Calculated properties

* ScTi2Fe3 (space group #123): DFT (r2SCAN) electronic density of states near the Fermi level (within about 0.2 eV) 0.488 states/eV per atom
* LuHCl (space group #166), freestanding sheet, 2 layers: vdW-DF-cx electronic density of states near the Fermi level (within about 0.2 eV) 0.150 states/eV per atom
* TaNi5 (space group #12): HSE12s electronic density of states near the Fermi level (within about 0.2 eV) 0.428 states/eV per atom
* NbW2Mo4 (100) surface (space group #69), 4.7 Å film: hybrid DFT (HSE06) electronic density of states near the Fermi level (within about 0.2 eV) 0.625 states/eV per atom
* ScTeSe (010) surface (space group #63), 7.2 Å film: DFT (r2SCAN) electronic density of states near the Fermi level (within about 0.2 eV) 1.568 states/eV per atom
* Co3Al2Si (110) surface (space group #123), 5.9 Å film: DFT (r2SCAN) electronic density of states near the Fermi level (within about 0.2 eV) 0.515 states/eV per atom
* Pt4Cu5 (100) surface (space group #139), 3.9 Å film: DFT (PBEsol) (remark: doubtful) electronic density of states near the Fermi level (within about 0.2 eV) 1.079 states/eV per atom
* MoCoNi2Si5 (100) surface (space group #119), 5.6 Å film: DFT (PBEsol) electronic density of states near the Fermi level (within about 0.2 eV) 0.702 states/eV per atom
* Y3IrAu2In3 (10-10) surface (space group #189), 19.8 Å film: LDA (VWN) electronic density of states near the Fermi level (within about 0.2 eV) 0.769 states/eV per atom
* Pt5Sn (010) surface (space group #65), 11.9 Å film: DFT (PBEsol) electronic density of states near the Fermi level (within about 0.2 eV) 0.835 states/eV per atom
* discandium carbide (10-11) surface (space group #166), 14.1 Å film: DFT (r2SCAN) electronic density of states near the Fermi level (within about 0.2 eV) 0.785 states/eV per atom
* Sc3GaO (110) surface (space group #63), 6.4 Å film: GAM electronic density of states near the Fermi level (within about 0.2 eV) 1.111 states/eV per atom
* MgYRh (space group P-62m), (10-10) surface, 18.8 Å film: TASK electronic density of states near the Fermi level (within about 0.2 eV) 0.447 states/eV per atom
* ZrTiSi (space group I4/mmm): HSE12s electronic density of states near the Fermi level (within about 0.2 eV) 0.774 states/eV per atom
* MoCo5 (space group P-62m), (10-10) surface, 7.5 Å film: hybrid DFT (HSE06) electronic density of states near the Fermi level (within about 0.2 eV) 0.293 states/eV per atom, degree of spin polarisation around E_F 11.71 %, highest spin moment of any atom 2.126 μ_B
* TaMoSi (space group Pnma), (001) surface, 8.0 Å film: vdW-DF2 electronic density of states near the Fermi level (within about 0.2 eV) 0.805 states/eV per atom
* TiCuGeSi (space group P4/nmm), (100) surface, 7.2 Å film: DFT (LDA) (remark: doubtful) electronic density of states near the Fermi level (within about 0.2 eV) 0.647 states/eV per atom
* Y6Al2N (111) surface (space group #225), 21.9 Å film: hybrid DFT (HSE06) electronic density of states near the Fermi level (within about 0.2 eV) 0.704 states/eV per atom
* Ti4NbGe3 (101) surface (space group #140), 4.5 Å film: DFT (r2SCAN) electronic density of states near the Fermi level (within about 0.2 eV) 1.015 states/eV per atom
* La3Pt2Cu4, slab model of the (001) surface, about 8 Å thick ({10-11} on the underlying hexagonal axes): hybrid DFT (HSE06) electronic density of states near the Fermi level (within about 0.2 eV) 0.434 states/eV per atom
* La3FeC3 (001) surface (space group #63), 5.4 Å film: DFT (PBEsol) electronic density of states near the Fermi level (within about 0.2 eV) 0.746 states/eV per atom, degree of spin polarisation around E_F 25.93 %, highest spin moment of any atom 0.515 μ_B
* AgSeO3 (space group P21/m): DFT (LDA) electronic density of states near the Fermi level (within about 0.2 eV) 0.709 states/eV per atom
* dysprosium monosulfide (110) surface (space group #225), 3.9 Å film: r2SCAN+SOC (remark: not the ground state) electronic density of states near the Fermi level (within about 0.2 eV) 1.987 states/eV per atom, highest spin moment of any atom 4.293 μ_B, max. abs. orbital moment on a single atom 0.869 μ_B
* TaPt (space group Pmma), (001) surface, 9.9 Å film: DFT (r2SCAN) electronic density of states near the Fermi level (within about 0.2 eV) 0.816 states/eV per atom
* Ag4Zn5 (100) surface (space group #139), 16.5 Å film: DFT (PBEsol) electronic density of states near the Fermi level (within about 0.2 eV) 0.301 states/eV per atom
* Ir3Cu2 (10-11) surface (space group #166), 9.2 Å film: r2SCAN+SOC electronic density of states near the Fermi level (within about 0.2 eV) 0.993 states/eV per atom
* VNi2Zn (110) surface (space group #123), 3.6 Å film: DFT (r2SCAN) electronic density of states near the Fermi level (within about 0.2 eV) 1.025 states/eV per atom
* Zr3RhPd2Al3 (space group #189): r2SCAN+rVV10 electronic density of states near the Fermi level (within about 0.2 eV) 0.573 states/eV per atom
* Ba3Mg2 (space group P4/mmm), (101) surface, 8.4 Å film: DFT (PBEsol) electronic density of states near the Fermi level (within about 0.2 eV) 1.403 states/eV per atom
* ZrIr2In (100) surface (space group #139), 4.3 Å film: v2-sregTM (remark: doubtful) electronic density of states near the Fermi level (within about 0.2 eV) 0.682 states/eV per atom
* Ba2InPbP (space group #11): WC electronic density of states near the Fermi level (within about 0.2 eV) 0.172 states/eV per atom
* Ba2Ag3In6 (10-10) surface (space group #189), 14.9 Å film: DFT (PBEsol) electronic density of states near the Fermi level (within about 0.2 eV) 0.386 states/eV per atom